Task: estimate the r²SCAN result for PdNi₃Ge₂ (space group P4mm).
Answer: formation energy from the elements -0.33 eV atom⁻¹

Task: estimate the vdW-DF2 result for CaYLi₂In₂ (space group P-3m1) (remark: doubtful: it includes the strain energy of another functional's geometry).
Answer: formation energy from the elements -0.33 eV atom⁻¹

Q: What does MACE-MPA-0 (machine-learned potential) give for Eu2CN2Cl2 (space group C2/m)?
A: The formation energy from the elements is -1.63 eV atom⁻¹.

Task: estimate the OFR2 result for PtNi₄In (space group P-6m2) (remark: doubtful: it includes the strain energy of another functional's geometry).
Answer: formation energy from the elements 0.03 eV atom⁻¹

Task: estimate the DFT-LDA result for SiO₂ (space group I4₁/amd).
Answer: formation energy from the elements -3.07 eV atom⁻¹
In experiments on SiO2 (α), the formation enthalpy is -910.86 kJ/mol (298 K).

Q: What does GGA-PBEsol give for Ir₂Ni₄Al₂C (space group P4/mmm)?
A: The formation energy from the elements is -0.38 eV atom⁻¹.

Q: What does MACE-MPA-0 (machine-learned potential) give for Cu₄ReTe₃Se (space group Cm)?
A: The formation energy from the elements is 0.08 eV atom⁻¹.

Task: estimate the r²SCAN result for CoAuCuSn₃ (space group P-3m1).
Answer: formation energy from the elements -0.02 eV atom⁻¹

Q: What does SCAN give for Mn3HgS4 (space group Pmm2) (remark: not the ground state; doubtful: it includes the strain energy of another functional's geometry)?
A: The formation energy from the elements is -0.80 eV atom⁻¹.

Task: estimate the optB88-vdW result for Sr₂Cu₂CdGe₃ (space group Amm2).
Answer: formation energy from the elements -0.34 eV atom⁻¹

Q: What does MACE-MPA-0 (machine-learned potential) give for PbHg₃S₄ (space group P-43m)?
A: The formation energy from the elements is -0.16 eV atom⁻¹.

Task: estimate the GGA-PBEsol result for LiZrPtIn (space group P4/nmm).
Answer: formation energy from the elements -0.64 eV atom⁻¹